| formula | case | functional | remark | transition-state destabilization relative to the clean surface, both energies referenced to the gas (positive = less stable) [eV] |
|---|---|---|---|---|
| the reaction HBr* → Br* + H* on Mo(110) precovered with 3.6 Br per nm² | 1.12 nm² cell | RPBE//rev-vdW-DF2 | the saddle is mainly another motion than the bond's breaking; the clean surface's value is doubtful | 0.14 |